First-principles data

## Tl6SnI10 in P-31c
r2SCAN results
average volume per atom: 39.5 Å³ per atom

## SrAg2SnSe4 in I222
HSEsol results
average volume per atom: 26.3 Å³ per atom

## BiMnAsO₆ in P312
r²SCAN+U results
average volume per atom: 11.8 Å³ per atom

## HoAgSe₂ in I4̄2d
r2SCAN results
average volume per atom: 30.0 Å³ per atom